Q: What does DD-PBE0 on HSE06 geometries give for substitutional Fe in Si-I (charge +1, spin 3/2, about Cs symmetry, nucleus: Si with 3 Si at 2.35 Å and 1 Fe at 2.43 Å, 2.43 Å from the atom with the most spin) (remark: not fully relaxed; may be spin-contaminated; not a gapped ground state in this method; sensitive to the k-mesh)?
A: The local spin population from Voronoi analysis is -0.155 electrons.